PBEsol gives SrSi2 in P63mc (on the lattice of BaSi2) (remark: doubtful) a free-carrier plasma energy in the c direction of 2.175 eV and a c-axis resistivity scaling figure of merit (ρ_0λ) of 69.64 10⁻¹⁶ Ω m².